DFT results

With PET-OMAD-S (machine-learned potential), we obtain for Cd replacing Ag (site 3 of 3) in dyscrasite (Ag3Sb) (Pmm2) (1 out of 24) a substitution energy of -0.09 eV.

Calculations on the (110) surface of zinc-blende SiGe (F-43m) (7.8 Å film, hydrogen-capped) with optB88-vdW yield an IP of 4.71 eV.

With PBE, we obtain for orthorhombic ordered CuIn0.5Al1.5 (Fmm2) an electronic density of states near the Fermi level (within about 0.2 eV) of 0.346 states/eV per atom.

With r²SCAN, we obtain for Na replacing Ti in monoclinic titanium trialuminide (C2/m) (1 out of 8) an electronic density of states near the Fermi level (within about 0.4 eV) of 0.328 states/eV per atom.